DFT results

HSE gives the complex formed by a substitutional Mg impurity at the Al site and a substitutional Zn impurity at the Al site (Mg_Al–Zn_Al) in α-Al2O3 (charge +1, spin 3/2, about C1 symmetry, nucleus: O with 2 Al at 1.85 to 1.93 Å, 1 Mg at 1.95 Å and 1 Zn at 1.98 Å, 4.2 Å from the atom with the most spin) an oxygen-17 hyperfine interaction tensor eigenvalue closest to zero of 1.26 MHz, an oxygen-17 hyperfine interaction tensor eigenvalue with the middle absolute value of 6.42 MHz, a largest-magnitude principal value of the ¹⁷O hyperfine tensor of -46.2 MHz and a core-polarization contribution to the ¹⁷O isotropic hyperfine coupling constant of 16.0 MHz.